Computed values

compound, symmetry, case, method, remark, result, experiment
GeTe2 (germanium ditelluride), P2_1/c, -, LDA, -, mean density of states in a window of roughly ±0.4 eV centred on E_F 0.289 states/eV per atom, -
ScGe (scandium monogermanide), P2_1/m, -, HSE06, -, mean density of states in a window of roughly ±0.4 eV centred on E_F 0.399 states/eV per atom; frequency of the highest optical mode at Γ in the computed cell 274.5 1/cm, -
Zr2TaRu6Al3, Cmmm, -, r²SCAN+SOC, -, mean density of states in a window of roughly ±0.4 eV centred on E_F 0.410 states/eV per atom, -
HfTiAuCu, P4mm, -, r²SCAN+rVV10, -, mean density of states in a window of roughly ±0.4 eV centred on E_F 0.516 states/eV per atom, -
FeCo, Amm2, -, PBEsol, doubtful, mean density of states in a window of roughly ±0.4 eV centred on E_F 1.588 states/eV per atom; spin polarization P close to the Fermi level 3.57 %; maximum site-projected spin moment 1.503 μ_B; ΔE_mix vs. P63/mmc Co and P63/mmc Fe 68.75 meV per atom, "FeCo (Pm-3m): ordered moment = 2.9 μB (for Fe, ordered alloy, neutron diffraction and magnetometer)"
Pb6S5, C2/m, +1% biaxial strain in the (001) plane, mBEEF, -, mean density of states in a window of roughly ±0.4 eV centred on E_F 0.133 states/eV per atom, -
CdGe2, R-3m, -, mBEEF, -, mean density of states in a window of roughly ±0.4 eV centred on E_F 0.305 states/eV per atom, -
ZrNb2N3, P-6m2, -, r²SCAN+SOC, -, mean density of states in a window of roughly ±0.4 eV centred on E_F 0.295 states/eV per atom, -
Ba3Lu2O7, I4/mmm, -, HSE06, -, mean density of states in a window of roughly ±0.4 eV centred on E_F 0.677 states/eV per atom, -
NiSn2, I4/mcm, -, HSE06, -, mean density of states in a window of roughly ±0.4 eV centred on E_F 0.336 states/eV per atom; frequency of the highest optical mode at Γ in the computed cell 182.1 1/cm, -
Co2NiZnN, P4/mmm, -, r²SCAN+rVV10, -, mean density of states in a window of roughly ±0.4 eV centred on E_F 0.473 states/eV per atom; spin polarization P close to the Fermi level -61.97 %; maximum site-projected spin moment 1.391 μ_B, -
BaInAl3, F222, -, BEEF-vdW, doubtful, mean density of states in a window of roughly ±0.4 eV centred on E_F 0.289 states/eV per atom, -
ScMnFe4, F-43m, -, LDA+SOC, -, mean density of states in a window of roughly ±0.4 eV centred on E_F 1.253 states/eV per atom; maximum site-projected spin moment 3.310 μ_B; maximum absolute local orbital moment 0.035 μ_B, -
Ag8CuNi, Cmmm, -, r2SCAN, -, mean density of states in a window of roughly ±0.4 eV centred on E_F 0.347 states/eV per atom; G_VRH 35.43 GPa; VRH-averaged elastic modulus E 96.33 GPa; frequency of the highest optical mode at Γ in the computed cell 200.4 1/cm; mixing energy relative to Ag4Cu and Ag4Ni in the I4/mmm structure -4.730 meV per atom; Voigt-Reuss-Hill Poisson ratio ν_VRH 0.360, -
TaNbB4, Pmma, 2 + 2 superlattice, optB88-vdW, -, mean density of states in a window of roughly ±0.4 eV centred on E_F 0.326 states/eV per atom, -
VW2MoSi8, Cmmm, -, r2SCAN, -, mean density of states in a window of roughly ±0.4 eV centred on E_F 0.235 states/eV per atom, -
TiMoGeC3, P3m1, -0.8% biaxial strain in the (0001) plane, LDA, -, mean density of states in a window of roughly ±0.4 eV centred on E_F 0.196 states/eV per atom, -
Hf2Ti2In, Immm, -, LDA, -, mean density of states in a window of roughly ±0.4 eV centred on E_F 1.173 states/eV per atom, -
Mg3Pd6Ag2Au, C2/m, -, optB88-vdW, -, mean density of states in a window of roughly ±0.4 eV centred on E_F 0.378 states/eV per atom, -
MgSi, Pnma, -, HSE06, -, mean density of states in a window of roughly ±0.4 eV centred on E_F 0.252 states/eV per atom, -
Zr6Mn2FeRh3, Cmmm, -, OFR2, -, mean density of states in a window of roughly ±0.4 eV centred on E_F 0.603 states/eV per atom, -
Ba5Ga, P4/mmm, -, r2SCAN, -, mean density of states in a window of roughly ±0.4 eV centred on E_F 1.333 states/eV per atom, -
ZrCu2Ni2Ga, Imm2, -, LDA, -, mean density of states in a window of roughly ±0.4 eV centred on E_F 0.582 states/eV per atom, -
TaNb2Au6Pb3, Cmmm, -, SOGGA, -, mean density of states in a window of roughly ±0.4 eV centred on E_F 0.573 states/eV per atom, -